Au [Fm-3m], Cu on Au's site at the 1/2⟨110⟩ 60° dislocation, Burgers vector 1/2⟨110⟩, line along ⟨110⟩, glide plane (111), one defect per 8.7 Å of line
functional: GGA-PBEsol
nearest-neighbor distance of Cu at the dislocation core: 2.68 Å
Löwdin charge on Cu at the dislocation core: 0.35 e
separation between the most favourable binding site and the centre of the dislocation core: 3.5 Å
excess Voronoi volume of its most stable site in the clean dislocation core: -1.3 %

AlAs [F4̄3m], Cu interstitial at the Al core of the perfect 60° dislocation, Burgers vector 1/2⟨110⟩, line along ⟨110⟩, glide plane (111), core structure: glide set, with a 5/7 ring and a single period, one defect per 16.1 Å of line
functional: r²SCAN
Cu nearest-neighbour distance at the dislocation core (q = -1): 2.40 Å
net atomic charge of Cu at the dislocation core from Löwdin population analysis, charge state -1: 0.71 e
core-centre distance of the minimum-energy site, charge -1: 1.1 Å
percentage excess in Voronoi volume, in the pristine core, at its preferred site in charge state -1: 8.1 %

Zr [P6₃/mmc], Cu_Zr at the prismatic ⟨a⟩ edge dislocation, b = 1/3⟨11-20⟩, line direction [0001], slip plane (11̄00), one defect per 10.2 Å of dislocation line
functional: GGA-PBEsol
nearest-neighbor distance of Cu at the dislocation core: 2.71 Å
Löwdin charge on Cu at the dislocation core: 0.58 e
separation between the most favourable binding site and the centre of the dislocation core: 1.7 Å
excess Voronoi volume of its most stable site in the clean dislocation core: -4.2 %

InP [F4̄3m], interstitial Cu at the perfect screw dislocation, Burgers vector 1/2⟨110⟩, line along ⟨110⟩, core structure: glide set, reconstructed with a double period, one defect per 16.7 Å of line
functional: r²SCAN
Cu nearest-neighbour distance at the dislocation core (q = +1): 2.18 Å
net atomic charge of Cu at the dislocation core from Löwdin population analysis, charge state +1: 0.69 e
core-centre distance of the minimum-energy site, charge +1: 0.4 Å
percentage excess in Voronoi volume, in the pristine core, at its preferred site in charge state +1: 1.5 %